First-principles data

| Crystal | Symmetry | Case | Method | Result | measured |
|---|---|---|---|---|---|
| ZrTa5C6 | P-3m1 | - | PET-MAD-S 1.6 (machine-learned potential) | energy of formation -0.79 eV per atom | - |
| Ni2CuZn3 | P4/mmm | - | MACE-MPA-0 (machine-learned potential) | energy of formation -0.19 eV per atom | - |
| Cu | Fm-3m | (001) facet, 3.6 Å film | PBEsol | work function 4.85 eV | work function 4.6 eV (single crystal, (001) face) |
| TiAlC2 | R-3m | (10-10) facet, 5.3 Å film | LDA | density of states within about 0.2 eV of the Fermi level 0.393 states/eV per atom | - |